DFT results

## a free-standing (011) film of 8 cation layers cut from non-polar orthorhombic (Pbcn) ZrO2, indexed on a 5.0 × 5.6 × 5.2 Å cell, bare
r²SCAN+rVV10 results
remark: not checked against measurements; the Pbcn crystal isn't quite a minimum; the film left that phase as it relaxed, and what it became depends on the search
mean metal–ligand bond distance ⟨d⟩ in metal layer 1 numbered from the surface and averaged over the two faces: 2.041 Å
mean metal–ligand bond distance ⟨d⟩ in metal layer 2 numbered from the surface and averaged over the two faces: 2.081 Å
mean metal–ligand bond distance ⟨d⟩ in metal layer 3 numbered from the surface and averaged over the two faces: 2.127 Å
mean metal–ligand bond distance ⟨d⟩ in metal layer 4 numbered from the surface and averaged over the two faces: 2.109 Å

## gas-phase reaction SnCl3(NHEt) → SnHCl3 + HN=CHMe
CCSD(T)//PBE0-D3(BJ) results
remark: not checked against measurements
ΔH_rxn at 298 K: 96.2 kJ/mol

## wz-Al0.75Sc0.25N with a cation-site La concentration of 8.33%, unstressed, disorder represented by a single Al32Sc12La4N48 quasirandom cell
HSE06 results
remark: this method missed its lab check
calculated energy band gap (counting any defect levels): 3.83 eV

## beta-Si3N4, titanium substitutional on silicon, charge -2, spin 1, about Cs symmetry, nucleus: Si with 4 N at 1.63 to 1.76 Å, 3.0 Å from the atom with the most spin, mean of 2 alike
HSE06 results
remark: the isotropic part lacks core polarization
²⁹Si principal hyperfine coupling constant (smallest in magnitude): -19.4 MHz
²⁹Si A-tensor principal component of second-largest magnitude: -20.7 MHz
largest-magnitude principal component of A(²⁹Si): -22.6 MHz